## HfO8Ti2Zr (Pm, monoclinic), uniaxially strained by -1.5% along [010]
PBEsol results
longest O–X distance (X = first-shell neighbor): 2.251 Å
mean strain normal to the load axis: 0.375 %